Calculated properties

| formula | symmetry | system | functional | result |
|---|---|---|---|---|
| AlRhNi₂ | P4/mmm, tetragonal | - | DFT-PBEsol | density of states within about 0.2 eV of the Fermi level 1.077 states/eV per atom; mean Fermi velocity 2.877 10⁵ m/s; spin polarisation near the Fermi level -2.77 %; shear modulus (Hill average) 86.26 GPa; Young's modulus (Hill average) 228.0 GPa; elastic constant C11 267.4 GPa |
| WSTe | R3m, rhombohedral | -1% biaxial strain in the (0001) plane | PBEsol on HSE06 bands+SOC | electron mobility at 300 K (mean over directions) 355.9 cm²/(V s); electron mobility at 300 K (in the strained plane, on average) 380.5 cm²/(V s); electron mobility at 300 K (normal to the strained plane) 306.9 cm²/(V s); hole mobility at 300 K (mean over directions) 148.5 cm²/(V s); hole mobility at 300 K (in the strained plane, on average) 177.6 cm²/(V s); hole mobility at 300 K (normal to the strained plane) 90.23 cm²/(V s) |
| SnAlRe | P4/nmm, tetragonal | - | LAK | hole mass (harmonic mean over directions) 0.469 m_e |
| ZnPbSSe | P6₃mc, hexagonal | at 3 GPa | r²SCAN+rVV10 | change in volume -5.591 % |
| In2BNSb2 | Cm | - | AM05 | density of states within about 0.2 eV of the Fermi level 0.184 states/eV per atom |
| Cu₂KAs₂ | I4/mmm, tetragonal | - | DFT-r2SCAN | resistivity times mean free path, ρλ (along c) 18.83 10⁻¹⁶ Ω m² |
| PdIrLa₂ | Amm2, orthorhombic | - | OFR2 | density of states within about 0.2 eV of the Fermi level 0.572 states/eV per atom; mean Fermi velocity 5.242 10⁵ m/s |
| Ba3B2Ti3O12 | P-62m | +1.6% biaxial strain in the (0001) plane, other dimensions held | HISS | calculated band gap 4.41 eV |